DFT results

r2SCAN+rVV10 with HSE06 band edges run on cubic SrTiO3(110) on cubic Si(110), coincidence cell 3 finished: valence offset (film less substrate) = -2.54 eV, conduction offset (film less substrate) = -0.321 eV [measured: the interface of Si with SrTiO3: valence band offset = 2.65 eV (Si's edge is the higher, film, depends on oxygen content, XPS), conduction band offset = 0 eV (in size, photoemission)]
r2SCAN+rVV10 with HSE06 band edges run on cubic CuCl(110) on orthorhombic Al4CO4(110) finished: valence offset (film less substrate) = 1.46 eV, conduction offset (film less substrate) = -1.39 eV
r2SCAN+rVV10 with HSE06 band edges run on cubic CaS(100) on tetragonal LaOF(100), coincidence cell 3 finished: valence offset (film less substrate) = 2.13 eV, conduction offset (film less substrate) = -0.871 eV
r2SCAN+rVV10 with HSE06 band edges run on hexagonal WSe2(0001) on orthorhombic GeSe(100) finished: valence offset (film less substrate) = -0.311 eV, conduction offset (film less substrate) = -0.227 eV
r2SCAN+rVV10 with HSE06 band edges run on monoclinic Ga2O3(100) on orthorhombic Sr2In2O5(100) finished: valence offset (film less substrate) = -2.85 eV, conduction offset (film less substrate) = -0.977 eV
r2SCAN+rVV10 with HSE06 band edges run on cubic SrMnO3(110) on cubic BP(110) finished: valence offset (film less substrate) = -1.01 eV, conduction offset (film less substrate) = -1.01 eV
r2SCAN+rVV10 with HSE06 band edges run on half-Heusler TaRuSb(110) on monoclinic HfSe3(001) finished: valence offset (film less substrate) = 0.520 eV, conduction offset (film less substrate) = 0.940 eV
r2SCAN+rVV10 with HSE06 band edges run on hexagonal GdInO3(11-20) on cubic GaAs(110) (remark: 4f levels left out) finished: valence offset (film less substrate) = -2.54 eV, conduction offset (film less substrate) = -0.303 eV
r2SCAN+rVV10 with HSE06 band edges run on orthorhombic PbO(100) on trigonal SiO2(10-10) finished: valence offset (film less substrate) = 1.70 eV, conduction offset (film less substrate) = -3.26 eV
r2SCAN+rVV10 with HSE06 band edges run on monoclinic PrCuS2(001) on GaSe(0001) (P63/mmc) (remark: 4f levels left out) finished: valence offset (film less substrate) = -0.140 eV, conduction offset (film less substrate) = 0.123 eV
r2SCAN+rVV10 with HSE06 band edges run on cubic AlAs(110) on rhombohedral CaSnF6(01-12), coincidence cell 2 finished: valence offset (film less substrate) = 6.32 eV, conduction offset (film less substrate) = 0.326 eV
r2SCAN+rVV10 with HSE06 band edges run on Fm-3m Rb2O(110) on I-42d CuGaSe2(110) finished: valence offset (film less substrate) = -0.548 eV, conduction offset (film less substrate) = 0.834 eV